First-principles data

At the harmonic transition-state theory on r²SCAN+rVV10//rev-vdW-DF2 level, the reaction NH3* + Br* → NH2* + HBr* on the N/Ti-terminated TiN(100) surface (remark: the same calculation in rev-vdW-DF2 missed its lab check on barriers; freeing the products takes more than this barrier; a lower minimum lies just before the saddle; no saddle was found on the path; a reactant or product has no intact minimum) shows a log10 of the forward rate constant in s⁻¹ at 200 °C, per site at unit coverages of -8.4, a log10 of the forward rate constant in s⁻¹ at 300 °C, per site at unit coverages of -4.5 and a log10 of the forward rate constant in s⁻¹ at 400 °C, per site at unit coverages of -1.7. According to HSE06 ΔSCF, a Si atom (bonded to 4 N at 1.72 to 1.79 Å; 1.3 Å into the amorphous Si3N4 from the interface) in a stack of Si3N4 on (111) silicon (remark: atoms' shifts narrowly missed their lab check; one small model of the interface; the frozen core made Si's shifts 12% too large in test molecules; includes this model's interface dipole) has a Si 2p core-electron binding energy shift (ΔCEBE), with the average inside the silicon set to zero of 2.59 eV. At the DD-PBE0 on r²SCAN geometries level, Zn interstitial in a-Al3O3N (total charge +2, sample mean over the set of cells) (remark: not checked against measurements; a learned potential made the glass; a lower path may be missing) shows an activation barrier for moving 10 Å from the ground-state site of 2.65 eV. At the HSE06 on r²SCAN geometries level, a Zn atom (bonded to 3 O; to 4 O without the defect; 2.83 Å from the defect) at interstitial H (charge -1; as a hydroxyl; nearest metals In at 2.5 Å, In at 2.5 Å, In at 2.7 Å, Zn at 2.8 Å and Zn at 2.8 Å) in a-InGaZnO4 obtained at a quenching rate of 3 K ps⁻¹ (remark: such values missed their lab check; a learned potential made the glass; it may ionize in a larger cell; metals trap two of the electrons, and in HSE06 such forms are almost never as stable as charge +1; includes a lasting rearrangement of the glass) shows a ⁶⁷Zn quadrupole coupling constant (C_Q) of 25.8 MHz. According to HSE06, substitutional zinc complexed with substitutional germanium in Si-I (charge +1, spin 3/2, about C3v symmetry, nucleus: Si with 4 Si at 2.36 Å, 6.01 Å from the atom with the most spin, mean of 3 alike) (remark: the ground state is unsure; probably depends on the cell's size; sensitive to the k-mesh) has a Voronoi spin population of the atom of 0.035 electrons, a s-projected spin magnetization within the atom's PAW sphere of 0.001 electrons, a net p-electron spin within the atom's projector augmented-wave sphere of 0.015 electrons and a d-orbital spin population in the atom's PAW sphere of 0.001 electrons. At the HSE06-D3(BJ)//r²SCAN+rVV10 level, the reaction O-H* + RuO4 → O-RuO3(OH)* at a full inhibitor layer of 1,3-dimethylimidazol-2-ylidene (bound by IMe + H* → C5H9N2*; 0.7 per nm²) on amorphous SiO2 surface with an OH density of 4.1 nm⁻² (surface cell area 1.45 nm²) (remark: not checked against measurements; one patch of a glass that a learned potential made; the slab has a lower form) shows a saddle-point energy relative to the isolated reactants of 0.88 eV, an activation barrier from the adsorbed state of 1.50 eV and an E_TS(inhibited) − E_TS(uninhibited), each at its best site of 0.08 eV. At the PBEsol + a Boltzmann size-effect model level, LuPdAl [#189] ((0001) single crystal, in-plane transport perpendicular to [11-20], fully diffuse surface scattering (p = 0)) (remark: not checked against measurements; its bulk resistivity comes from a calculation that missed its lab check; the lattice has imaginary phonons at 295 K in one or more functionals) shows a square-wire resistivity at 295 K and 5 nm linewidth of 71.7 μΩ cm, a square-wire resistivity at 295 K and 10 nm linewidth of 54.8 μΩ cm and a square-wire resistivity at 295 K and 20 nm linewidth of 46.4 μΩ cm. At the transition-state theory on r²SCAN+rVV10 level, tetrakis(dimethylamido)hafnium adsorbed on a full inhibitor layer of bis(dimethylamino)dimethylsilane (bound by SiMe2(NMe2)2 + H* → SiC4H12N* + C2H7N; 1.7 per nm²), less one molecule per cell, on amorphous HfO2 surface with an OH density of 6.7 nm⁻² (surface cell area 1.19 nm²) (remark: not checked against measurements; one patch of a glass that a learned potential made; with estimated vibrations) shows an activation energy of non-dissociative desorption at 250 °C (Arrhenius) of 1.34 eV, a log10 of the pre-exponential for desorption of the adsorbed molecule without reaction, in s⁻¹, at 250 °C of 19.1, a decadic logarithm of the molecular desorption rate constant in s⁻¹ at 150 °C of 3.1, a decadic logarithm of the molecular desorption rate constant in s⁻¹ at 250 °C of 6.2 and a decadic logarithm of the molecular desorption rate constant in s⁻¹ at 350 °C of 8.2. According to r²SCAN+rVV10, the reaction N-SiCl3* + N2H4 → N-SiCl2(NHNH2)* + HCl (co-reactant's ligand exchange; following N-H* + SiCl4 → N-SiCl3* + HCl; the grafted Si is bonded to one NH of the surface) on β-Si3N4(0001) with 6.0 NH2 and 6.0 NH per nm² (1.50 nm² cell) (remark: this method missed its lab check on barriers) has an activation energy from the adsorbed state of 0.71 eV and an energy of the transition state above the separated reactants of 0.02 eV. According to RPBE//rev-vdW-DF2, *Al(C2H5)F2 → *AlF2 + *C2H5 on the Al-terminated (110) facet of Al3Ti (remark: this method puts whole depositions too far uphill) has a reaction energy at infinite separation of the adsorbed species of 0.41 eV. At the ωB97M-V//ωB97X-D3(BJ) level, the gas-phase dissociative electron attachment e⁻ + GaCl2(StBu) → GaCl(StBu)⁻ + Cl (remark: not checked against measurements) shows a thermochemical reaction threshold ΔE(0 K) of 1.60 eV. According to RPBE, Ru_4 cluster on the clean TaC(100) surface (lowest-energy isomer identified, without surface reaction) (remark: the same calculation in r2SCAN+rVV10 missed its lab check; its magnetic state differs between methods) has a binding energy per atom relative to isolated adatoms (positive = bound) of 0.60 eV, a detachment energy of one atom to an isolated adatom of 0.70 eV, an E_form per atom (vs. bulk metal) of 1.16 eV, a per-atom atomisation energy of the adsorbed cluster into gas-phase atoms, leaving the clean slab of 4.82 eV and an energy to split into supported clusters of 2 and 2 atoms of 0.79 eV. At the r²SCAN+rVV10 level, P21/c monoclinic HfO2 with cation-site Nb (12.5%) and anion-site N (6.25%) (zero stress, one Hf28Nb4O60N4 special quasirandom structure (SQS)) shows a Bader charge of Nb (average) of 2.76 e, a Bader charge of Hf (average) of 2.71 e, a Bader charge of O (average) of -1.34 e and a Bader charge of N (average) of -1.59 e. At the RPBE ΔSCF on r²SCAN+rVV10 geometries level, a C atom (bonded to 3 H and N; one of 4 alike) of intact adsorbed SiMe2(NMe2)2 on pristine ruthenium (0001) substrate (at a coverage of 0.99/nm²) (remark: not checked against measurements) shows a binding-energy shift ΔE_B of the C 1s level from that of C bound to 3 H and N in gaseous (CH3)2Si[N(CH3)2]2 after addition of the adsorbate-free surface's work function φ of -0.37 eV. At the harmonic transition-state theory on rev-vdW-DF2 level, the H-transfer step from adsorbed BHCl to the Mo(110) surface, BHCl* → BCl* + H* (remark: this method missed its lab check on barriers) shows a log10 k_f(200 °C) in s⁻¹ of 11.1, a log10 k_f(300 °C) in s⁻¹ of 11.5, a log10 k_f(400 °C) in s⁻¹ of 11.7 and a log10 k_b (s⁻¹ per site, unit coverages) at 300 °C of 9.9. At the PBE0-D3(BJ) level, the gas-phase reaction Zr2Cl8 → 2 ZrCl4 (remark: not checked against measurements) shows a reaction enthalpy for dissociation at 298 K of 39.1 kJ mol⁻¹ and an entropy of reaction at 298 K and 1 bar of 151 J/(mol K).